{"compound": "monoclinic As2Te3", "system": "Br_Te, 4i Wyckoff site, 3 As neighbours, mean distance 2.80 Å", "method": "r2SCAN+rVV10", "remark": "this charge state isn't settled", "closest bromine–arsenic distance, charge state +1 [Å]": 2.77, "displacement of Br from the lattice site in charge state +1 [Å]": 0.10}